According to HSE06, the (101̄0) face of Al₃Au₂CuHf₃ in P6̄2m (slab thickness = 11.6 Å) (remark: doubtful: it includes the strain energy of another functional's geometry) has an E_surf of 2.0 J m-2. At the r2SCAN+D3(BJ)-ATM level, a Ga(In) center in Ag₂InMg₂ in P4/mbm (sublattice concentration 1/6) shows an energy of substitution of 0.4 eV. According to HSE06, a V(Pb)[0] center (site 2 of 4) in Pb₇SeTe₆ in I4/mmm (28 atoms per supercell) has a calculated widest band gap in the vicinity of the Fermi level of 0.816 eV and a calculated HOMO-LUMO energy gap ΔEHL of 0.816 eV. At the r2SCAN+D3(BJ) level, a sheet of Hf₂Se₃Te₃V in Cm (1-layer slab) shows an enthalpy of formation of -0.9 eV/atom. According to PET-OMAD-S (machine-learned potential), the (110) face of IrRu₂Si₃ in P4/mmm (slab thickness = 8.3 Å) has an E_surf of 1.3 J m-2. At the SCAN level, Al₂CaRh₂ in P4/nmm shows a D(E) averaged from about 0.4 eV below to about 0.4 eV above EF of 0.358 states/eV per atom. According to SevenNet-0+D3(BJ) (machine-learned potential), a Sb(Sn) center (site 1 of 2) in HfSe₈Sn₂Zr in P3m1 (sublattice concentration 1/6) has an energy of substitution of 0.6 eV. According to LDA, the (110) face of Au₄NiY₅ in P4/mmm (slab thickness = 9.9 Å) has a WF of 2.9 eV. At the SCAN level, a Cᵢ[0] center in Mn₆N in C2/m (28 atoms per supercell) shows a D(E) averaged from about 0.4 eV below to about 0.4 eV above EF of 1.101 states/eV per atom. According to PBEsol, Al₅P₄Sb in Cm has a calculated widest band gap in the vicinity of the Fermi level of 0.548 eV and a calculated HOMO-LUMO energy gap ΔEHL of 0.548 eV. At the HSE06 level, Co₅RhSc₄Sn₄ in Pm shows an enthalpy of formation of -0.4 eV/atom. At the HSE06 level, a Pb(Y) center in CSScY in R3m (sublattice concentration 1/13) (remark: doubtful: it includes the strain energy of another functional's geometry) shows an energy of substitution of 4.7 eV. According to HSE06, the (112̄0) face of Cd₂Se₃TeZn₂ in R3m (slab thickness = 6.3 Å) has an E_surf of 0.3 J m-2. According to HSEsol, the (001) face of In₄Mg₄Sn in I4/mmm (slab thickness = 6.6 Å) has a calculated bandgap energy of 0.0 eV. According to PET-OMat-S (machine-learned potential), a Pb(In) center in AsH₂InO₅ in P1̄ (sublattice concentration 1/4) has an energy of substitution of 2.1 eV. According to r²SCAN, BaCa₂O₃ in P3̄m1 has a unit cell dimension a of 3.553 Å, a c lattice constant of 8.852 Å, a density of 4.556 g/cm³, a ⟨dNN⟩ of 2.493 Å and a mean Ba–neighbor distance (6 nearest neighbors) of 2.679 Å.